Simulation summary

rev-vdW-DF2 on r²SCAN+rVV10 geometries run on amorphous SiCN:H with a hydrogen content of 39 at.% (simulation cell Si₃₆N₂₂C₂₈H₅₄), reaction Si-N + HCl → Si-Cl + H-N of one molecule with one Si-N bond, mean over 3 typical bonds (remark: barely checked against measurements; the glass is a bond-switching model; probably about 0.2 eV too low, to judge by coupled cluster on molecules; many such bonds gave no path; at some sites a higher saddle may lie on the way; at some sites the molecule is no longer intact at the start) finished: barrier height from the molecule's lowest-energy configuration adjacent to the bond = 0.98 eV